| formula | space group | theory | remark | result |
|---|---|---|---|---|
| Ag2 Cd1 Se1 Si1 Te3(001) surface | Cm | r²SCAN | may be polar | specific surface energy 0.60 J/m2 |
| RbSb | P21/c | r²SCAN+rVV10 | - | total magnetic moment per atom 0.00 Bohr magnetons per atom |
| La3 Pd5 Si1 | Imma | r²SCAN | - | compression modulus 91 GPa |
| Hf15ReO32 | Cm | r²SCAN | - | ρ_calc 11.75 g cm⁻³; decomposition energy ΔEd (compound minus competing phases) 158 meV per atom; cohesive energy 7.55 eV/atom |
| Ag3 La2 Na1 Te8 | P4mm | r²SCAN+rVV10 | - | total magnetic moment per atom 0.00 Bohr magnetons per atom |
| Ge3 S1 Se2(100) surface | Pnma | HSE06, as a correction to r²SCAN+rVV10 | - | HSE06 ionisation potential (IP) 5.08 eV; electron affinity χ of the lowest-energy surface calculated with HSE06 3.55 eV |
| Al16 As32 Ga15 Sc1(211) surface | I-42m | r²SCAN | - | specific surface energy 0.94 J/m2 |
| CrB-type ScSi | Cmcm | revTPSS | - | atomic volume 17.8 Å³ per atom |